First-principles data

[LDA] YGe2 [P6/mmm], using the YSi2 cell parameters: lowest q = 0 optical phonon frequency ν_opt (minus sign if imaginary) = -80.04 cm^-1